## unsupported 6-cation-layer Hf0.5Zr0.5O2 (001) slab cleaved from the monoclinic P21/c phase, Hf and Zr in alternate planes, 2×1 cell, bare, doped with 1 Si for Hf per 53 Å² cell, dopants in the outermost cation layer at the face with the lower vacuum level before doping
one-shot HSE06 on r²SCAN+rVV10 orbitals and geometries results
remark: not checked against measurements; includes a lasting rearrangement of the host
solution energy (taking up α-cristobalite and giving off monoclinic HfO2): -0.340 eV per Si